compound & space group & system & functional & remark & m$_{e}$* [m₀] \\
\hline
Sn$_{2}$BiTaO$_{6}$ & No. 148 & - & r2SCAN meta-GGA & - & 0.98 \\
Ba3In2O3Se3 & Imm2 & - & LAK & - & 0.43 \\
bismuth sulfide & - & 2D sheet, +1% biaxial strain in its plane & r2SCAN meta-GGA & - & 0.24 \\
MgGeO$_{2}$ & No. 99 & - & rev-vdW-DF2 & - & 0.60 \\
AgCuBr$_{2}$ & No. 166 & - & GFN1-xTB (tight binding) & - & 0.41 \\
ordered PbZr$_{0.5}$Ti$_{0.5}$O$_{3}$ & No. 123 & - & DFT (PBE) & doubtful & 0.28 \\
rhombohedral perovskite cesium germanium iodide & - & +1% biaxial strain in the (11-20) plane & r2SCAN meta-GGA & - & 0.31 \\
HfSiGeO$_{6}$ & No. 3 & - & TPSS & - & 0.65 \\